{"formula": "SnIn₂CuAu₄", "sg": "Pmm2", "case": "at 4 GPa", "xc": "PBE+D3(BJ)", "density of states within about 0.2 eV of the Fermi level [states/eV per atom]": 0.346}
{"formula": "In₂NP", "sg": "R3m", "case": "+1% biaxial strain in the (0001) plane", "xc": "PBE", "energy relative to the unstrained cell [meV/atom]": 1.791, "mean in-plane stress, positive in tension [GPa]": 1.446}